DFT results

* tetragonal BiBa4Te2Br (space group I4/mmm, no. 139), constrained to the Sr4BiTe2Br lattice: HSEsol calculated energy band gap 0.38 eV
* cubic Sr2Si (space group Fm-3m, no. 225): HSE06 hybrid DFT calculated energy band gap 0.78 eV
* V3S5Se (space group Cm): rVV10 calculated energy band gap 0.00 eV
* tetragonal Al2InP3 (space group I-4m2, no. 119), at a pressure of 4 GPa: DFT-LDA calculated energy band gap 1.37 eV